optB88-vdW//rev-vdW-DF2 gives the reaction CH3CH(CH3)OH* → CH3CH(CH3)O* + H* on Ru(0001) precovered with 1.3 dmbd per nm² (1.59 nm² cell, dmbd: 2,3-dimethylbutadiene) (remark: the same calculation in rev-vdW-DF2 missed its lab check on clean surfaces' barriers; any barrier to entering the layer is left out) a transition-state energy referenced to the vapour-phase reactant of -0.37 eV.
rev-vdW-DF2 predicts that the surface dissociation step H2(ad) → 2 H(ad) on rhodium(211) with a pre-existing oxygen coverage of 7.5 atoms per nm² (lateral cell area: 1.07 nm²) (remark: this method missed its lab check on clean surfaces' barriers; any barrier to entering the layer is left out) has a transition-state energy referenced to the vapour-phase reactant of -0.31 eV.
rev-vdW-DF2 gives the loss of one F atom from adsorbed MoOF4 to the Mo(110) surface, leaving MoOF3* and F*, at a fluorine precoverage of 10.7 atoms per nm² (lateral cell area: 1.12 nm²) (remark: this method missed its lab check on clean surfaces' barriers; the layer has a lower arrangement that the search missed; the layer rearranges into a higher form than its reference, and a lower one may exist) a transition-state energy referenced to the vapour-phase reactant of -2.21 eV and an ETS(covered) − ETS(clean), both relative to the gas phase of 1.23 eV.
optB88-vdW//rev-vdW-DF2 gives the reaction Ir(C2H4)2(acac)* → Ir(C2H4)(acac)* + C2H4* on Ir(111) precovered with 5.6 NH per nm² (1.61 nm² cell, acac: acetylacetonate) (remark: the same calculation in rev-vdW-DF2 missed its lab check on clean surfaces' barriers; the layer has a lower arrangement that the search missed; the layer rearranges into a higher form than its reference, and a lower one may exist; the search may have missed a lower arrangement of the layer; any barrier to entering the layer is left out) a transition-state energy referenced to the vapour-phase reactant of -0.43 eV.